{"compound": "Zr6PdBi2", "space_group": "P31m", "system": "Sn atom occupying a Bi lattice site, site fraction 1/6", "method": "HSE", "electronic density of states near the Fermi level (within about 0.4 eV) [states/eV per atom]": 0.538}
{"compound": "Zr8Au (001)", "space_group": "I4/mmm", "system": "t_film = 4.2 Å", "method": "EAM (force field)", "surface energy γ [J/m2]": 1.34}
{"compound": "BaAl4", "space_group": "I4/mmm", "system": "In atom occupying an Al lattice site (5-fold site), biaxial ε∥ = -1.5% on (001), doping level 1/20", "method": "r2SCAN+D4", "remark": "doubtful: it includes the strain energy of another functional's geometry", "ΔE_sub [eV]": -0.15}
{"compound": "uranium trisilicide (USi3)", "space_group": "Pm-3m", "method": "GGA-PBEsol", "electronic density of states near the Fermi level (within about 0.4 eV) [states/eV per atom]": 0.822}